Relaxed structures from a DFT study of Ta at the coincidence interface of Mo(110) with Ti(0001)

They can include metastable forms and reference structures, such as a clean host or a free molecule. Learned potentials proposed many of the starting structures, and made any amorphous part.

A periodic cell (Mo89TaTi56), relaxed in r2SCAN with the first 29 atoms held:
146
Lattice="0 7.7175 0 -13.6428 0 0 -0.4604 0.2847 22.5876" pbc="T T T"
Ti -8.291 3.054 19.287
Ti -9.329 5.986 19.28
Ti -10.351 1.197 19.369
Ti -13.25 1.734 19.386
Ti -2.464 1.994 19.376
Ti -5.329 2.305 19.384
Ti -11.328 4.028 19.397
Ti -0.557 4.403 19.378
Ti -3.414 4.654 19.372
Ti -6.286 5.035 19.383
Ti -12.299 6.763 19.404
Ti -1.513 7.059 19.379
Ti -4.371 7.33 19.373
Ti -7.268 7.846 19.357
Mo -0.627 0.633 21.62
Mo -8.83 0.688 21.631
Mo -3.367 0.73 21.611
Mo -9.736 3.237 21.642
Mo -1.538 3.235 21.611
Mo -4.283 3.332 21.618
Mo -13.357 5.752 21.632
Mo -2.453 5.841 21.608
Mo -7.922 5.859 21.638
Mo -5.194 5.923 21.632
Mo -11.559 0.61 21.684
Mo -6.092 0.772 21.662
Mo -12.452 3.169 21.651
Mo -7.003 3.317 21.664
Mo -10.648 5.784 21.671
Mo -12.913 1.677 1.25
Mo -4.725 1.711 1.25
Mo -1.996 1.695 1.231
Mo -2.908 4.275 1.233
Mo -0.178 4.252 1.238
Mo -1.088 6.831 1.233
Mo -3.814 6.852 1.239
Mo -10.167 1.668 1.284
Mo -7.457 1.71 1.295
Mo -11.084 4.238 1.267
Mo -8.361 4.268 1.303
Mo -5.639 4.29 1.258
Mo -12.001 6.817 1.261
Mo -9.263 6.822 1.298
Mo -6.55 6.863 1.277
Mo -11.1 0.406 3.486
Mo -8.356 0.41 3.492
Mo -5.618 0.408 3.485
Mo -2.903 0.411 3.475
Mo -0.184 0.402 3.474
Mo -12.007 2.974 3.478
Mo -9.276 2.986 3.49
Mo -6.529 2.98 3.486
Mo -3.807 2.986 3.476
Mo -1.092 2.978 3.474
Mo -12.918 5.544 3.474
Mo -10.189 5.556 3.49
Mo -7.443 5.554 3.489
Mo -4.715 5.558 3.483
Mo -1.997 5.553 3.475
Mo -12.922 1.697 5.711
Mo -10.187 1.692 5.706
Mo -7.451 1.69 5.698
Mo -4.711 1.702 5.722
Mo -1.993 1.69 5.717
Mo -11.104 4.273 5.704
Mo -8.357 4.269 5.706
Mo -5.617 4.289 5.707
Mo -2.899 4.272 5.72
Mo -0.183 4.264 5.715
Mo -12.013 6.841 5.708
Mo -9.274 6.836 5.703
Mo -6.535 6.85 5.718
Mo -3.802 6.846 5.721
Mo -1.09 6.836 5.718
Mo -11.088 0.392 7.902
Mo -8.376 0.434 7.923
Mo -0.171 0.396 7.946
Mo -11.989 2.961 7.919
Mo -9.303 3 7.904
Ta -6.541 3.007 7.941
Mo -12.903 5.531 7.938
Mo -10.187 5.559 7.9
Mo -7.469 5.604 7.932
Mo -5.62 0.411 7.954
Mo -2.896 0.408 7.969
Mo -3.785 2.99 7.965
Mo -1.086 2.972 7.956
Mo -4.718 5.575 7.964
Mo -1.987 5.554 7.963
Mo -12.915 1.627 10.119
Mo -7.456 1.772 10.14
Mo -13.81 4.187 10.148
Mo -8.346 4.322 10.12
Mo -12.002 6.8 10.13
Mo -9.271 6.866 10.15
Mo -6.549 6.936 10.148
Mo -10.18 1.705 10.161
Mo -1.986 1.656 10.181
Mo -4.729 1.755 10.176
Mo -11.089 4.257 10.159
Mo -2.899 4.265 10.184
Mo -5.636 4.36 10.177
Mo -1.073 6.776 10.169
Mo -3.81 6.87 10.182
Ti -2.887 0.384 12.42
Ti -5.742 0.645 12.419
Ti -8.648 1.148 12.424
Ti -11.714 2.196 12.448
Ti -0.974 2.754 12.421
Ti -3.833 3.036 12.424
Ti -6.695 3.332 12.405
Ti -12.702 5.031 12.418
Ti -1.935 5.436 12.422
Ti -4.793 5.695 12.419
Ti -7.668 6.059 12.4
Ti -13.661 7.772 12.411
Ti -9.65 4.055 12.495
Ti -10.689 6.979 12.518
Ti -7.327 0.242 14.71
Ti -10.333 1.066 14.734
Ti -13.244 1.585 14.749
Ti -2.469 2.008 14.74
Ti -5.366 2.443 14.722
Ti -8.284 3.051 14.724
Ti -11.35 3.837 14.732
Ti -0.553 4.31 14.742
Ti -3.438 4.71 14.743
Ti -6.355 5.189 14.706
Ti -9.295 5.925 14.743
Ti -12.319 6.575 14.749
Ti -1.509 7.026 14.735
Ti -4.4 7.426 14.736
Ti -5.752 0.777 17.049
Ti -6.681 3.503 17.046
Ti -2.877 0.361 17.055
Ti -8.651 1.28 17.068
Ti -11.669 2.113 17.088
Ti -0.948 2.657 17.063
Ti -3.841 3.059 17.061
Ti -9.685 4.122 17.053
Ti -12.632 4.891 17.092
Ti -1.91 5.377 17.053
Ti -4.799 5.771 17.055
Ti -7.635 6.237 17.058
Ti -10.708 7.008 17.07
Ti -13.623 7.639 17.081

A periodic cell (Mo89TaTi56), relaxed in r2SCAN with the first 29 atoms held:
146
Lattice="0 7.7175 0 -13.6428 0 0 -0.4604 0.2847 22.5876" pbc="T T T"
Ti -8.291 3.054 19.287
Ti -9.329 5.986 19.28
Ti -10.351 1.197 19.369
Ti -13.25 1.734 19.386
Ti -2.464 1.994 19.376
Ti -5.329 2.305 19.384
Ti -11.328 4.028 19.397
Ti -0.557 4.403 19.378
Ti -3.414 4.654 19.372
Ti -6.286 5.035 19.383
Ti -12.299 6.763 19.404
Ti -1.513 7.059 19.379
Ti -4.371 7.33 19.373
Ti -7.268 7.846 19.357
Mo -0.627 0.633 21.62
Mo -8.83 0.688 21.631
Mo -3.367 0.73 21.611
Mo -9.736 3.237 21.642
Mo -1.538 3.235 21.611
Mo -4.283 3.332 21.618
Mo -13.357 5.752 21.632
Mo -2.453 5.841 21.608
Mo -7.922 5.859 21.638
Mo -5.194 5.923 21.632
Mo -11.559 0.61 21.684
Mo -6.092 0.772 21.662
Mo -12.452 3.169 21.651
Mo -7.003 3.317 21.664
Mo -10.648 5.784 21.671
Mo -12.913 1.675 1.25
Mo -4.726 1.71 1.25
Mo -1.997 1.693 1.231
Mo -2.907 4.274 1.231
Mo -0.178 4.25 1.238
Mo -1.088 6.83 1.232
Mo -3.815 6.85 1.239
Mo -10.168 1.666 1.283
Mo -7.457 1.708 1.294
Mo -11.082 4.236 1.267
Mo -8.361 4.266 1.303
Mo -5.639 4.288 1.256
Mo -12 6.815 1.262
Mo -9.262 6.821 1.298
Mo -6.55 6.861 1.274
Mo -11.098 0.402 3.486
Mo -8.355 0.405 3.49
Mo -5.619 0.406 3.484
Mo -2.903 0.409 3.474
Mo -0.183 0.399 3.474
Mo -12.007 2.97 3.478
Mo -9.273 2.98 3.492
Mo -6.529 2.977 3.49
Mo -3.808 2.985 3.477
Mo -1.093 2.976 3.472
Mo -12.917 5.541 3.473
Mo -7.439 5.549 3.488
Mo -10.187 5.551 3.493
Mo -4.714 5.555 3.479
Mo -1.997 5.551 3.472
Mo -12.922 1.693 5.707
Mo -10.183 1.69 5.703
Mo -7.441 1.692 5.71
Mo -4.713 1.697 5.719
Mo -1.996 1.688 5.717
Mo -11.102 4.267 5.705
Mo -8.353 4.261 5.708
Mo -5.624 4.272 5.72
Mo -2.902 4.265 5.718
Mo -0.184 4.26 5.713
Mo -12.011 6.839 5.708
Mo -9.264 6.831 5.704
Mo -6.534 6.843 5.718
Mo -3.806 6.838 5.719
Mo -1.09 6.831 5.716
Mo -11.09 0.383 7.893
Mo -8.371 0.431 7.919
Mo -5.624 0.417 7.943
Mo -0.177 0.386 7.939
Mo -11.993 2.953 7.922
Mo -9.274 2.998 7.892
Mo -6.535 2.999 7.932
Mo -1.087 2.969 7.948
Mo -12.907 5.526 7.934
Mo -10.181 5.549 7.889
Mo -7.452 5.576 7.927
Mo -2.901 0.404 7.961
Mo -3.808 2.983 7.96
Mo -1.992 5.54 7.961
Mo -4.717 5.564 7.956
Mo -12.938 1.624 10.122
Mo -7.42 1.765 10.111
Mo -8.345 4.315 10.111
Mo -12.007 6.784 10.12
Mo -9.245 6.824 10.145
Mo -6.539 6.923 10.141
Ta -10.18 1.687 10.183
Mo -4.728 1.746 10.163
Mo -1.99 1.652 10.172
Mo -13.818 4.184 10.155
Mo -11.102 4.274 10.153
Mo -5.634 4.345 10.154
Mo -2.905 4.257 10.178
Mo -1.082 6.767 10.167
Mo -3.814 6.863 10.174
Ti -2.887 0.386 12.417
Ti -5.739 0.641 12.417
Ti -0.999 2.764 12.427
Ti -3.846 3.035 12.416
Ti -6.697 3.342 12.4
Ti -12.713 5.062 12.427
Ti -1.944 5.444 12.425
Ti -4.795 5.692 12.419
Ti -7.661 6.065 12.406
Ti -13.668 7.788 12.412
Ti -8.583 1.146 12.45
Ti -11.779 2.277 12.464
Ti -9.65 4.045 12.483
Ti -10.718 7.036 12.479
Ti -7.315 0.241 14.724
Ti -10.34 1.084 14.72
Ti -2.48 2.012 14.743
Ti -5.375 2.444 14.715
Ti -8.286 3.072 14.729
Ti -11.355 3.862 14.744
Ti -0.551 4.317 14.74
Ti -3.441 4.707 14.742
Ti -6.357 5.189 14.708
Ti -9.315 5.956 14.728
Ti -1.509 7.032 14.735
Ti -4.397 7.428 14.733
Ti -13.257 1.592 14.759
Ti -12.317 6.595 14.753
Ti -6.678 3.501 17.049
Ti -9.688 4.139 17.049
Ti -2.878 0.362 17.057
Ti -5.747 0.781 17.051
Ti -8.66 1.285 17.064
Ti -11.666 2.115 17.085
Ti -0.951 2.665 17.064
Ti -3.847 3.061 17.061
Ti -12.637 4.897 17.095
Ti -1.912 5.38 17.054
Ti -4.801 5.777 17.054
Ti -7.641 6.234 17.058
Ti -10.705 7.016 17.063
Ti -13.627 7.643 17.084

A periodic cell (Mo89TaTi56), relaxed in r2SCAN with the first 29 atoms held:
146
Lattice="0 7.7175 0 -13.6428 0 0 -0.4604 0.2847 22.5876" pbc="T T T"
Ti -8.291 3.054 19.287
Ti -9.329 5.986 19.28
Ti -10.351 1.197 19.369
Ti -13.25 1.734 19.386
Ti -2.464 1.994 19.376
Ti -5.329 2.305 19.384
Ti -11.328 4.028 19.397
Ti -0.557 4.403 19.378
Ti -3.414 4.654 19.372
Ti -6.286 5.035 19.383
Ti -12.299 6.763 19.404
Ti -1.513 7.059 19.379
Ti -4.371 7.33 19.373
Ti -7.268 7.846 19.357
Mo -0.627 0.633 21.62
Mo -8.83 0.688 21.631
Mo -3.367 0.73 21.611
Mo -9.736 3.237 21.642
Mo -1.538 3.235 21.611
Mo -4.283 3.332 21.618
Mo -13.357 5.752 21.632
Mo -2.453 5.841 21.608
Mo -7.922 5.859 21.638
Mo -5.194 5.923 21.632
Mo -11.559 0.61 21.684
Mo -6.092 0.772 21.662
Mo -12.452 3.169 21.651
Mo -7.003 3.317 21.664
Mo -10.648 5.784 21.671
Mo -12.911 1.676 1.249
Mo -4.726 1.71 1.25
Mo -1.997 1.694 1.232
Mo -2.907 4.274 1.232
Mo -0.178 4.251 1.239
Mo -1.087 6.83 1.233
Mo -3.815 6.851 1.242
Mo -10.167 1.667 1.282
Mo -7.456 1.709 1.296
Mo -11.082 4.238 1.267
Mo -8.361 4.267 1.302
Mo -5.639 4.29 1.258
Mo -12 6.816 1.261
Mo -9.262 6.822 1.299
Mo -6.551 6.862 1.274
Mo -11.097 0.404 3.485
Mo -8.357 0.409 3.49
Mo -5.62 0.409 3.488
Mo -2.9 0.41 3.474
Mo -0.183 0.399 3.474
Mo -12.006 2.971 3.478
Mo -9.273 2.983 3.491
Mo -6.53 2.981 3.487
Mo -3.808 2.987 3.475
Mo -1.089 2.976 3.472
Mo -12.915 5.542 3.475
Mo -10.188 5.554 3.49
Mo -7.441 5.552 3.489
Mo -4.716 5.559 3.48
Mo -1.997 5.552 3.476
Mo -12.917 1.692 5.706
Mo -10.184 1.694 5.709
Mo -7.446 1.694 5.711
Mo -4.72 1.69 5.707
Mo -1.992 1.69 5.718
Mo -11.098 4.267 5.709
Mo -8.356 4.268 5.704
Mo -5.627 4.277 5.721
Mo -2.894 4.276 5.706
Mo -0.18 4.266 5.713
Mo -12.01 6.842 5.708
Mo -9.267 6.835 5.707
Mo -6.54 6.845 5.717
Mo -3.806 6.842 5.719
Mo -1.084 6.835 5.715
Mo -11.082 0.397 7.903
Mo -8.376 0.429 7.919
Mo -0.166 0.39 7.95
Mo -11.992 2.959 7.92
Mo -9.277 2.998 7.902
Mo -6.564 3 7.938
Mo -12.897 5.536 7.938
Mo -10.182 5.552 7.898
Mo -7.462 5.581 7.935
Mo -5.629 0.419 7.951
Mo -2.888 0.389 7.967
Ta -3.808 2.988 7.967
Mo -1.057 2.969 7.955
Mo -4.73 5.584 7.961
Mo -1.988 5.55 7.967
Mo -12.909 1.621 10.127
Mo -7.445 1.773 10.112
Mo -8.353 4.321 10.122
Mo -11.997 6.799 10.129
Mo -9.264 6.864 10.147
Mo -6.554 6.929 10.143
Mo -10.173 1.704 10.157
Mo -4.737 1.739 10.191
Mo -1.991 1.658 10.183
Mo -13.804 4.186 10.155
Mo -11.081 4.251 10.151
Mo -5.639 4.345 10.164
Mo -2.894 4.269 10.201
Mo -1.067 6.775 10.172
Mo -3.817 6.864 10.184
Ti -2.885 0.382 12.426
Ti -5.752 0.652 12.411
Ti -8.649 1.168 12.421
Ti -11.717 2.214 12.445
Ti -0.974 2.754 12.428
Ti -3.839 3.038 12.428
Ti -6.704 3.341 12.4
Ti -12.704 5.04 12.414
Ti -1.938 5.438 12.421
Ti -4.801 5.699 12.424
Ti -7.671 6.067 12.4
Ti -13.664 7.777 12.411
Ti -9.664 4.082 12.504
Ti -10.694 7.005 12.515
Ti -7.33 0.25 14.706
Ti -10.336 1.076 14.734
Ti -13.244 1.587 14.749
Ti -2.473 2.012 14.744
Ti -5.373 2.45 14.719
Ti -8.288 3.062 14.723
Ti -11.357 3.842 14.736
Ti -0.554 4.315 14.743
Ti -3.44 4.716 14.743
Ti -6.361 5.195 14.707
Ti -9.302 5.939 14.743
Ti -12.319 6.578 14.75
Ti -1.512 7.028 14.736
Ti -4.406 7.434 14.737
Ti -5.754 0.781 17.047
Ti -6.682 3.506 17.046
Ti -2.88 0.362 17.056
Ti -8.652 1.283 17.067
Ti -11.67 2.116 17.088
Ti -0.949 2.659 17.064
Ti -3.843 3.061 17.06
Ti -9.687 4.128 17.053
Ti -12.634 4.894 17.093
Ti -1.912 5.379 17.053
Ti -4.8 5.774 17.055
Ti -7.636 6.242 17.057
Ti -10.711 7.013 17.07
Ti -13.624 7.641 17.081

A periodic cell (Mo89TaTi56), relaxed in r2SCAN with the first 29 atoms held:
146
Lattice="0 7.7175 0 -13.6428 0 0 -0.4604 0.2847 22.5876" pbc="T T T"
Ti -8.291 3.054 19.287
Ti -9.329 5.986 19.28
Ti -10.351 1.197 19.369
Ti -13.25 1.734 19.386
Ti -2.464 1.994 19.376
Ti -5.329 2.305 19.384
Ti -11.328 4.028 19.397
Ti -0.557 4.403 19.378
Ti -3.414 4.654 19.372
Ti -6.286 5.035 19.383
Ti -12.299 6.763 19.404
Ti -1.513 7.059 19.379
Ti -4.371 7.33 19.373
Ti -7.268 7.846 19.357
Mo -0.627 0.633 21.62
Mo -8.83 0.688 21.631
Mo -3.367 0.73 21.611
Mo -9.736 3.237 21.642
Mo -1.538 3.235 21.611
Mo -4.283 3.332 21.618
Mo -13.357 5.752 21.632
Mo -2.453 5.841 21.608
Mo -7.922 5.859 21.638
Mo -5.194 5.923 21.632
Mo -11.559 0.61 21.684
Mo -6.092 0.772 21.662
Mo -12.452 3.169 21.651
Mo -7.003 3.317 21.664
Mo -10.648 5.784 21.671
Mo -4.726 1.711 1.249
Mo -1.998 1.695 1.23
Mo -2.906 4.275 1.232
Mo -0.178 4.252 1.239
Mo -1.088 6.831 1.234
Mo -3.816 6.852 1.239
Mo -12.912 1.677 1.252
Mo -10.166 1.668 1.282
Mo -7.456 1.71 1.295
Mo -11.081 4.238 1.267
Mo -8.359 4.268 1.302
Mo -5.639 4.29 1.258
Mo -12 6.817 1.262
Mo -9.262 6.822 1.3
Mo -6.549 6.863 1.275
Mo -11.097 0.405 3.488
Mo -8.354 0.409 3.49
Mo -5.62 0.41 3.486
Mo -2.903 0.414 3.475
Mo -0.186 0.404 3.472
Mo -12.004 2.972 3.477
Mo -9.271 2.982 3.491
Mo -6.526 2.98 3.489
Mo -3.809 2.989 3.479
Mo -1.092 2.98 3.475
Mo -12.916 5.544 3.471
Mo -10.184 5.553 3.489
Mo -7.439 5.552 3.49
Mo -4.714 5.559 3.482
Mo -1.999 5.556 3.472
Mo -12.92 1.696 5.706
Mo -10.176 1.696 5.704
Mo -7.442 1.702 5.715
Mo -4.714 1.701 5.723
Mo -1.999 1.69 5.718
Mo -11.095 4.269 5.706
Mo -8.348 4.266 5.704
Mo -5.625 4.28 5.724
Mo -2.904 4.265 5.72
Mo -0.19 4.256 5.698
Mo -9.262 6.842 5.704
Mo -6.533 6.849 5.721
Mo -3.808 6.845 5.719
Mo -1.092 6.836 5.716
Mo -12.004 6.852 5.692
Mo -11.081 0.403 7.904
Mo -8.369 0.444 7.921
Mo -0.178 0.408 7.95
Mo -11.978 2.941 7.917
Mo -9.275 3.003 7.906
Mo -6.537 3.006 7.939
Ta -12.899 5.529 7.941
Mo -10.158 5.561 7.898
Mo -7.459 5.584 7.933
Mo -5.628 0.424 7.95
Mo -2.905 0.409 7.968
Mo -3.812 2.984 7.964
Mo -1.084 2.965 7.958
Mo -2.014 5.546 7.963
Mo -4.716 5.569 7.961
Mo -12.915 1.627 10.126
Mo -7.44 1.783 10.11
Mo -8.344 4.328 10.118
Mo -9.257 6.875 10.146
Mo -6.548 6.935 10.141
Mo -10.166 1.715 10.164
Mo -4.731 1.747 10.17
Mo -1.998 1.651 10.179
Mo -13.816 4.174 10.167
Mo -11.087 4.265 10.162
Mo -5.642 4.349 10.157
Mo -2.908 4.256 10.183
Mo -11.986 6.816 10.159
Mo -1.077 6.769 10.173
Mo -3.823 6.864 10.182
Ti -2.892 0.381 12.42
Ti -5.751 0.645 12.413
Ti -8.645 1.149 12.418
Ti -11.711 2.185 12.448
Ti -0.981 2.751 12.419
Ti -3.841 3.036 12.418
Ti -6.7 3.331 12.396
Ti -12.7 5.023 12.428
Ti -1.942 5.434 12.43
Ti -4.8 5.692 12.42
Ti -7.668 6.055 12.399
Ti -13.669 7.764 12.418
Ti -9.656 4.056 12.495
Ti -10.685 6.979 12.525
Ti -7.332 0.238 14.705
Ti -10.331 1.064 14.736
Ti -13.248 1.586 14.748
Ti -2.474 2.008 14.738
Ti -5.371 2.441 14.717
Ti -8.285 3.049 14.719
Ti -11.352 3.834 14.736
Ti -0.558 4.309 14.744
Ti -3.444 4.708 14.743
Ti -6.36 5.185 14.705
Ti -9.297 5.92 14.744
Ti -1.514 7.026 14.74
Ti -4.406 7.425 14.734
Ti -12.322 6.576 14.752
Ti -5.754 0.777 17.048
Ti -6.682 3.502 17.045
Ti -2.881 0.361 17.055
Ti -8.651 1.279 17.068
Ti -11.672 2.111 17.088
Ti -0.951 2.655 17.062
Ti -3.843 3.058 17.059
Ti -9.685 4.12 17.054
Ti -12.634 4.891 17.093
Ti -1.913 5.375 17.055
Ti -4.8 5.771 17.055
Ti -7.636 6.237 17.058
Ti -10.709 7.006 17.071
Ti -13.624 7.639 17.082

A periodic cell (Mo89TaTi56), relaxed in r2SCAN with the first 29 atoms held:
146
Lattice="0 7.7175 0 -13.6428 0 0 -0.4604 0.2847 22.5876" pbc="T T T"
Ti -8.291 3.054 19.287
Ti -9.329 5.986 19.28
Ti -10.351 1.197 19.369
Ti -13.25 1.734 19.386
Ti -2.464 1.994 19.376
Ti -5.329 2.305 19.384
Ti -11.328 4.028 19.397
Ti -0.557 4.403 19.378
Ti -3.414 4.654 19.372
Ti -6.286 5.035 19.383
Ti -12.299 6.763 19.404
Ti -1.513 7.059 19.379
Ti -4.371 7.33 19.373
Ti -7.268 7.846 19.357
Mo -0.627 0.633 21.62
Mo -8.83 0.688 21.631
Mo -3.367 0.73 21.611
Mo -9.736 3.237 21.642
Mo -1.538 3.235 21.611
Mo -4.283 3.332 21.618
Mo -13.357 5.752 21.632
Mo -2.453 5.841 21.608
Mo -7.922 5.859 21.638
Mo -5.194 5.923 21.632
Mo -11.559 0.61 21.684
Mo -6.092 0.772 21.662
Mo -12.452 3.169 21.651
Mo -7.003 3.317 21.664
Mo -10.648 5.784 21.671
Mo -12.913 1.677 1.25
Mo -4.725 1.711 1.248
Mo -1.997 1.694 1.231
Mo -2.906 4.275 1.232
Mo -0.179 4.251 1.238
Mo -1.088 6.83 1.233
Mo -3.816 6.851 1.24
Mo -10.169 1.666 1.282
Mo -7.457 1.71 1.297
Mo -11.082 4.238 1.269
Mo -8.361 4.267 1.303
Mo -5.639 4.289 1.258
Mo -12.002 6.816 1.261
Mo -9.262 6.822 1.299
Mo -6.55 6.862 1.276
Mo -11.099 0.406 3.485
Mo -8.359 0.409 3.489
Mo -5.62 0.408 3.488
Mo -2.902 0.411 3.477
Mo -0.186 0.401 3.474
Mo -12.008 2.973 3.478
Mo -9.273 2.984 3.494
Mo -6.526 2.978 3.489
Mo -3.808 2.985 3.478
Mo -1.092 2.977 3.474
Mo -12.917 5.543 3.475
Mo -10.19 5.555 3.489
Mo -7.44 5.551 3.487
Mo -4.712 5.556 3.48
Mo -1.997 5.552 3.474
Mo -12.922 1.693 5.71
Mo -10.19 1.692 5.704
Mo -7.443 1.698 5.711
Mo -4.709 1.703 5.721
Mo -1.995 1.692 5.721
Mo -11.103 4.265 5.706
Mo -8.36 4.257 5.693
Mo -5.621 4.276 5.721
Mo -2.899 4.265 5.719
Mo -0.185 4.264 5.716
Mo -12.016 6.843 5.704
Mo -9.271 6.838 5.705
Mo -3.803 6.845 5.721
Mo -1.089 6.832 5.719
Mo -6.527 6.858 5.705
Mo -11.089 0.394 7.905
Mo -0.173 0.389 7.947
Mo -8.385 0.456 7.918
Mo -11.994 2.953 7.92
Mo -9.283 2.995 7.905
Mo -6.532 2.987 7.943
Mo -12.899 5.53 7.938
Mo -10.205 5.554 7.899
Ta -7.458 5.584 7.935
Mo -5.625 0.431 7.953
Mo -2.896 0.413 7.966
Mo -3.804 2.988 7.967
Mo -1.081 2.972 7.955
Mo -1.994 5.546 7.965
Mo -4.696 5.569 7.961
Mo -12.915 1.622 10.121
Mo -7.44 1.777 10.114
Mo -13.81 4.185 10.149
Mo -8.363 4.31 10.147
Mo -12.005 6.797 10.133
Mo -10.18 1.696 10.164
Mo -1.988 1.657 10.177
Mo -4.721 1.755 10.173
Mo -11.089 4.252 10.158
Mo -2.898 4.261 10.184
Mo -5.641 4.352 10.165
Mo -1.074 6.771 10.167
Mo -9.259 6.863 10.151
Mo -6.542 6.946 10.159
Mo -3.813 6.868 10.182
Ti -2.887 0.383 12.42
Ti -5.744 0.648 12.41
Ti -8.647 1.165 12.42
Ti -11.72 2.205 12.444
Ti -0.978 2.756 12.422
Ti -3.837 3.038 12.418
Ti -6.693 3.333 12.402
Ti -12.704 5.034 12.418
Ti -1.935 5.437 12.423
Ti -4.792 5.693 12.425
Ti -7.668 6.06 12.407
Ti -13.662 7.774 12.412
Ti -9.66 4.067 12.514
Ti -10.686 6.989 12.51
Ti -7.327 0.248 14.706
Ti -10.334 1.072 14.73
Ti -13.246 1.587 14.748
Ti -2.472 2.009 14.739
Ti -5.365 2.445 14.718
Ti -8.281 3.056 14.728
Ti -11.357 3.838 14.738
Ti -0.553 4.313 14.743
Ti -3.438 4.71 14.742
Ti -6.357 5.19 14.709
Ti -9.301 5.935 14.746
Ti -12.316 6.578 14.748
Ti -1.511 7.027 14.735
Ti -4.403 7.429 14.735
Ti -5.753 0.779 17.046
Ti -6.679 3.503 17.047
Ti -2.878 0.362 17.055
Ti -8.653 1.28 17.067
Ti -11.67 2.114 17.087
Ti -0.949 2.658 17.062
Ti -3.841 3.06 17.06
Ti -9.686 4.126 17.054
Ti -12.633 4.893 17.093
Ti -1.911 5.378 17.054
Ti -4.799 5.772 17.056
Ti -7.635 6.239 17.059
Ti -10.71 7.011 17.07
Ti -13.624 7.639 17.081

A periodic cell (Mo89TaTi56), relaxed in r2SCAN with the first 29 atoms held:
146
Lattice="0 7.7175 0 -13.6428 0 0 -0.4604 0.2847 22.5876" pbc="T T T"
Ti -8.291 3.054 19.287
Ti -9.329 5.986 19.28
Ti -10.351 1.197 19.369
Ti -13.25 1.734 19.386
Ti -2.464 1.994 19.376
Ti -5.329 2.305 19.384
Ti -11.328 4.028 19.397
Ti -0.557 4.403 19.378
Ti -3.414 4.654 19.372
Ti -6.286 5.035 19.383
Ti -12.299 6.763 19.404
Ti -1.513 7.059 19.379
Ti -4.371 7.33 19.373
Ti -7.268 7.846 19.357
Mo -0.627 0.633 21.62
Mo -8.83 0.688 21.631
Mo -3.367 0.73 21.611
Mo -9.736 3.237 21.642
Mo -1.538 3.235 21.611
Mo -4.283 3.332 21.618
Mo -13.357 5.752 21.632
Mo -2.453 5.841 21.608
Mo -7.922 5.859 21.638
Mo -5.194 5.923 21.632
Mo -11.559 0.61 21.684
Mo -6.092 0.772 21.662
Mo -12.452 3.169 21.651
Mo -7.003 3.317 21.664
Mo -10.648 5.784 21.671
Mo -4.725 1.709 1.249
Mo -1.996 1.694 1.232
Mo -2.907 4.273 1.232
Mo -0.178 4.251 1.239
Mo -1.089 6.83 1.233
Mo -3.815 6.851 1.239
Mo -12.912 1.676 1.251
Mo -10.166 1.666 1.282
Mo -7.455 1.709 1.294
Mo -11.081 4.237 1.268
Mo -8.36 4.266 1.303
Mo -5.638 4.289 1.257
Mo -12 6.816 1.264
Mo -9.26 6.822 1.298
Mo -6.549 6.861 1.275
Mo -11.094 0.401 3.484
Mo -8.354 0.404 3.489
Mo -5.618 0.406 3.486
Mo -2.902 0.41 3.477
Mo -0.183 0.4 3.477
Mo -12.005 2.97 3.475
Mo -9.269 2.979 3.49
Mo -6.527 2.977 3.489
Mo -3.807 2.986 3.478
Mo -1.093 2.978 3.472
Mo -12.917 5.542 3.474
Mo -7.438 5.549 3.49
Mo -10.186 5.551 3.493
Mo -4.714 5.556 3.481
Mo -1.996 5.553 3.474
Mo -12.926 1.68 5.694
Mo -10.178 1.689 5.706
Mo -7.437 1.692 5.708
Mo -4.713 1.699 5.723
Mo -1.997 1.684 5.719
Mo -11.091 4.274 5.693
Mo -8.348 4.267 5.706
Mo -5.622 4.273 5.723
Mo -2.902 4.265 5.719
Mo -0.185 4.26 5.714
Mo -12.01 6.837 5.705
Mo -9.259 6.835 5.703
Mo -6.532 6.846 5.72
Mo -3.805 6.837 5.723
Mo -1.093 6.828 5.716
Mo -11.07 0.37 7.902
Mo -8.367 0.431 7.921
Mo -5.624 0.423 7.949
Ta -11.987 2.953 7.926
Mo -9.252 2.997 7.902
Mo -6.541 2.999 7.937
Mo -12.907 5.542 7.942
Mo -10.177 5.557 7.899
Mo -7.452 5.584 7.932
Mo -2.902 0.398 7.966
Mo -0.171 0.381 7.952
Mo -3.805 2.984 7.964
Mo -1.103 2.963 7.956
Mo -1.994 5.542 7.967
Mo -4.719 5.561 7.959
Mo -12.916 1.6 10.143
Mo -7.433 1.771 10.11
Mo -8.344 4.316 10.12
Mo -12 6.789 10.134
Mo -6.545 6.929 10.138
Mo -1.994 1.648 10.18
Mo -10.176 1.7 10.167
Mo -4.728 1.746 10.167
Mo -13.811 4.176 10.158
Mo -11.071 4.257 10.178
Mo -5.64 4.344 10.156
Mo -2.908 4.256 10.184
Mo -1.083 6.763 10.172
Mo -9.257 6.865 10.152
Mo -3.819 6.859 10.178
Ti -2.895 0.383 12.42
Ti -5.753 0.65 12.412
Ti -8.655 1.177 12.418
Ti -0.987 2.757 12.429
Ti -3.846 3.036 12.419
Ti -6.702 3.338 12.394
Ti -12.711 5.04 12.423
Ti -1.944 5.436 12.423
Ti -4.802 5.694 12.419
Ti -7.673 6.069 12.4
Ti -13.671 7.777 12.41
Ti -11.721 2.224 12.455
Ti -9.671 4.1 12.516
Ti -10.703 7.015 12.512
Ti -7.334 0.255 14.704
Ti -10.339 1.08 14.736
Ti -13.251 1.589 14.748
Ti -2.48 2.012 14.741
Ti -5.375 2.451 14.716
Ti -8.29 3.066 14.722
Ti -11.361 3.847 14.743
Ti -0.559 4.316 14.746
Ti -3.445 4.713 14.741
Ti -6.365 5.196 14.702
Ti -9.307 5.946 14.745
Ti -1.515 7.031 14.736
Ti -4.409 7.432 14.733
Ti -12.323 6.584 14.751
Ti -5.755 0.781 17.047
Ti -6.684 3.507 17.044
Ti -2.882 0.363 17.055
Ti -8.654 1.284 17.066
Ti -11.674 2.117 17.089
Ti -0.953 2.659 17.063
Ti -3.845 3.062 17.06
Ti -9.687 4.128 17.054
Ti -12.637 4.897 17.095
Ti -1.916 5.38 17.054
Ti -4.803 5.774 17.054
Ti -7.637 6.243 17.056
Ti -10.713 7.014 17.07
Ti -13.627 7.641 17.081
